With PBEsol ΔSCF on r²SCAN+rVV10 geometries, we obtain for a surface Al atom (bonded to 3 O, and to Cl of the adsorbate; 0.4 Å above the adsorbate-free surface's top heavy atom; Al-O 1.71 to 1.81 Å, Al-adsorbate Cl 2.23 Å) beside intact adsorbed SnCl4 on pristine α-Al2O3(0001) (surface coverage 0.73 nm⁻²) (remark: its lab check passed, but had no case like this; partly dissociated, with a bond stretched by over 18%; at best metastable, as a reacted form is lower) a core-level Al 2p3/2 binding-energy shift (relative to the substrate's own line) of 0.22 eV.
Calculations on an Al atom (bonded to 3 C, and to O of the surface) of intact adsorbed AlMe3 on AlN(10-10), with one OH on each top Al and one H on each top N (coverage 1.08 per nm²) with r²SCAN ΔSCF on r²SCAN+rVV10 geometries (remark: not checked against measurements; the surface is metastable, as it has a lower form) yield a core-level Al 2p3/2 binding-energy shift (relative to Al bonded to 3 C in gaseous AlMe3) of -2.43 eV, an initial-state part of the Al 2p3/2 shift (relative to Al bonded to 3 C in gaseous AlMe3) of -1.27 eV and a final-state (screening) part of the Al 2p3/2 shift (relative to Al bonded to 3 C in gaseous AlMe3) of -1.16 eV.
With RPBE ΔSCF on r²SCAN+rVV10 geometries, we obtain for a surface Al atom (bonded to 6 Ru and 3 Al, and to 2 C of the adsorbate; 0.2 Å below the adsorbate-free surface's top heavy atom) beside intact adsorbed RuCp2 on bare (110) face of RuAl (surface coverage 1.00 nm⁻²) (remark: its lab check passed, but had no case like this; partly dissociated, with a bond stretched by over 18%; at best metastable, as a reacted form is lower) a core-level Al 2p3/2 binding-energy shift (relative to the substrate's own line) of 0.36 eV.
Calculations on an Al atom (in C4H10Al; bonded to 2 C, and to 2 O of the surface) of the adsorbed product of the step O-H* + AlEt3 → O-AlEt2* + C2H6 on hydroxylated hexagonal La2O3(0001), with 10.0 OH per nm² (coverage 0.83 per nm²) with PBEsol ΔSCF on r²SCAN+rVV10 geometries (remark: not checked against measurements; one of several forms of this termination; the surface is metastable, as it has a lower form; the product may have lower forms; a little less sure, as it converged slowly) yield a core-level Al 2p3/2 binding-energy shift (relative to Al bonded to 3 C in gaseous AlEt3) of -2.73 eV.
With PBEsol ΔSCF on r²SCAN+rVV10 geometries, we obtain for an Al atom (in C2H6Al; bonded to 2 C, and to 3 Co of the surface) of the adsorbed product of the step AlMe3 → AlMe2* + Me* on bare Co(0001) (coverage 1.19 per nm²) (remark: not checked against measurements; the product may have lower forms) a core-level Al 2p3/2 binding-energy shift (relative to Al bonded to 3 C in gaseous AlMe3, after adding the adsorbate-free surface's work function) of -1.99 eV.
With HSE06 ΔSCF on r²SCAN+rVV10 geometries, we obtain for an Al atom (bonded to 3 Cl, and to O of the surface) of intact adsorbed AlCl3 on α-cristobalite SiO2(101) with 4.9 Si-H sites per nm² (surface coverage 0.61 nm⁻²) (remark: not checked against measurements) a core-level Al 2p3/2 binding-energy shift (relative to Al bonded to 3 Cl in gaseous AlCl3) of -2.01 eV.
With PBEsol ΔSCF on r²SCAN+rVV10 geometries, we obtain for an Al atom (bonded to 2 C and Cl, and to N of the surface) of intact adsorbed AlMe2Cl on bare (10-10) face of GaN (surface coverage 1.01 nm⁻²) (remark: not checked against measurements; at best metastable, as a reacted form is lower) a core-level Al 2p3/2 binding-energy shift (relative to Al bonded to 2 C and Cl in gaseous AlMe2Cl) of -2.55 eV.